- ScPtZn [Cmcm, No. 63], r2SCAN-relaxed structure, a < c < b: r2SCAN with spin–orbit coupling + Boltzmann transport with a constant mean free path (remark: the same calculation in r2SCAN missed its lab check; a component's sign depends on the scattering that is assumed) low-field Hall coefficient R0 for H ∥ a at T = 295 K -0.519 ×10⁻¹⁰ m³/C, initial slope dρ_H/dB of the ordinary Hall resistivity for B ∥ b at 295 K (negative if electron-like) -0.554 ×10⁻¹⁰ m³/C, low-field ordinary Hall coefficient RH at 295 K for B ∥ c -1.77 ×10⁻¹⁰ m³/C, orientationally averaged weak-field ordinary Hall coefficient at 295 K -0.949 ×10⁻¹⁰ m³/C
- LaPdSb2 [P4/nmm, No. 129], structure optimized with r2SCAN: r2SCAN with spin–orbit coupling + Boltzmann transport with a constant relaxation time (remark: the same calculation in r2SCAN missed its lab check on Hall coefficients for a constant mean free path; without dispersion, so weakly bound layers or chains may lie too far apart; the mean Hall coefficient's sign depends on the scattering that is assumed; so anisotropic that a polycrystal's value can lie far from the mean) low-field Hall coefficient R0 for H ∥ a at T = 295 K -4.52 ×10⁻¹⁰ m³/C, low-field ordinary Hall coefficient RH at 295 K for B ∥ c -0.871 ×10⁻¹⁰ m³/C, orientationally averaged weak-field ordinary Hall coefficient at 295 K -3.31 ×10⁻¹⁰ m³/C
- Os4Al13 [C2/m], r2SCAN structure, axes b < c < a: LAK + Boltzmann transport with a constant relaxation time (remark: the same calculation in r2SCAN missed its lab check on Hall coefficients for a constant mean free path; so anisotropic that a polycrystal's value can lie far from the mean) orientationally averaged weak-field ordinary Hall coefficient at 295 K 8.35 ×10⁻¹⁰ m³/C
- Ba2NiSi3 [P-62m], r2SCAN structure: HSE06 + Boltzmann transport with a constant relaxation time (remark: the same calculation in r2SCAN missed its lab check on Hall coefficients for a constant mean free path; the mean Hall coefficient's sign depends on the scattering that is assumed; so anisotropic that a polycrystal's value can lie far from the mean) low-field Hall coefficient R0 for H ∥ a at T = 295 K 4.27 ×10⁻¹⁰ m³/C, low-field ordinary Hall coefficient RH at 295 K for B ∥ c 22.5 ×10⁻¹⁰ m³/C, orientationally averaged weak-field ordinary Hall coefficient at 295 K 10.4 ×10⁻¹⁰ m³/C
- L12 ZrPt3 [Pm-3m, No. 221], structure optimized with r2SCAN: r2SCAN + Boltzmann transport with a constant relaxation time (remark: this method missed its lab check on Hall coefficients for a constant mean free path; the mean Hall coefficient's sign depends on the scattering that is assumed) low-field ordinary Hall constant at 295 K (positive if hole-like) 24.7 ×10⁻¹⁰ m³/C
- Pt5AgSi [P4/mmm]: r2SCAN + Boltzmann transport with electron-phonon scattering (remark: this method missed its lab check on Hall coefficients for a constant mean free path) low-field Hall coefficient R0 for H ∥ a at T = 295 K -0.759 ×10⁻¹⁰ m³/C, low-field ordinary Hall coefficient RH at 295 K for B ∥ c -2.58 ×10⁻¹⁰ m³/C, orientationally averaged weak-field ordinary Hall coefficient at 295 K -1.37 ×10⁻¹⁰ m³/C, lattice-scattering-limited Hall mobility at 295 K based on averages over directions 10 cm² V⁻¹ s⁻¹
- TiNiAs [Pnma, No. 62], r²SCAN meta-GGA geometry, axes labelled c, a, b from longest to shortest: r2SCAN with spin–orbit coupling + Boltzmann transport with a constant relaxation time (remark: the same calculation in r2SCAN missed its lab check on Hall coefficients for a constant mean free path; a component's sign depends on the scattering that is assumed) low-field Hall coefficient R0 for H ∥ a at T = 295 K 1.72 ×10⁻¹⁰ m³/C, initial slope dρ_H/dB of the ordinary Hall resistivity for B ∥ b at 295 K (negative if electron-like) 0.522 ×10⁻¹⁰ m³/C, low-field ordinary Hall coefficient RH at 295 K for B ∥ c 2.59 ×10⁻¹⁰ m³/C, orientationally averaged weak-field ordinary Hall coefficient at 295 K 1.61 ×10⁻¹⁰ m³/C
- CaGa2 [P63/mmc, No. 194], structure optimized with r2SCAN: LAK + Boltzmann transport with a constant relaxation time (remark: the same calculation in r2SCAN missed its lab check on Hall coefficients for a constant mean free path; the mean Hall coefficient's sign depends on the scattering that is assumed) low-field Hall coefficient R0 for H ∥ a at T = 295 K 56.9 ×10⁻¹⁰ m³/C, low-field ordinary Hall coefficient RH at 295 K for B ∥ c 27.2 ×10⁻¹⁰ m³/C, orientationally averaged weak-field ordinary Hall coefficient at 295 K 47.0 ×10⁻¹⁰ m³/C